Simulation summary

- CH2CHCH(CH2)O on the (110) surface of molybdenum: rev-vdW-DF2 d(C_ads–Mo_surf), shortest 2.20 Å, d(O_ads–Mo_surf), shortest 2.15 Å, d_max(C-C) within the adsorbate 1.52 Å, length of the C–O bond in the adsorbed state 1.53 Å